Computed values

monoclinic (P21/c) HfO2 with Ca on 6.25% of the cation sites and compensating vacancies on 3.12% of the O sites, stress-free, one quasi-random Hf30Ca2O62 cell | r2SCAN meta-GGA (remark: not checked against measurements) | average ion-clamped dielectric constant ε∞ 4.42